Computed values

compound & case & functional & remark & d_Cl-Zr (new bond, product) [Å] \\
\hline
m-ZrO₂(1̄11) fluorinated to 18.0 F per nm² & ligand transfer F* + AlCl3 → Cl* + AlFCl2, which hands Cl to a top Zr atom (originally bonded to 5 F and 3 O), 1.33 nm² cell & r2SCAN+rVV10 & the starting site has a lower form; the surface is metastable, as it has a lower form & 2.36 \\